First-principles data

| Compound | Symmetry | Case | Method | Vacancy-mediated Cl migration barrier (MLIP) [eV] |
|---|---|---|---|---|
| Ca3Cl2Cu2O4 | I4/mmm | ion: Cl, by: vacancy | the learned potential PET-OMat (on structures that it relaxed and DFT didn't) | 0.47 |